PBEsol on HSE06 geometries run on rutile SnO2 [P42/mnm], Ni on Sn's site, charge -1, spin 3/2, about D2h symmetry, nucleus: Sn with 6 O at 2.06 to 2.07 Å, 5.74 Å from the atom with the most spin, mean of 8 alike (remark: the ground state is unsure) finished: Voronoi spin population of the atom = 0.000 electrons